Simulation summary

Calculations on a Se vacancy with added O near the interface of amorphous HfO2 on monolayer WSe2 (1.6 Å into the monolayer WSe2 from interface 1) with TASK (remark: one site in one model; shallow levels aren't counted) yield a charge state stable throughout the bandgap of single-layer WSe2 of 0.00 e.